DFT (r2SCAN) predicts that KBa$_2$AlO$_4$ (space group Pnma, No. 62) has a ⟨γ⟩_Wulff of 0.57 J/m², a fractional area of the dominant set of symmetry-equivalent faces on the Wulff polyhedron of 77 %, a flatness of the equilibrium crystal habit of 1.1, a degree of elongation of the equilibrium particle shape of 1.01, an equilibrium crystal shape (ECS) sphericity Ψ of 0.88 and a 5 nm particle formation energy of -2.709 eV atom⁻¹.
DFT (r2SCAN) predicts that a (101)-oriented surface of LuNiSn (space group Pnma, No. 62) has a ΔE$_{ads}$ of undissociated CH$_4$ at the r²SCAN level of -0.28 eV.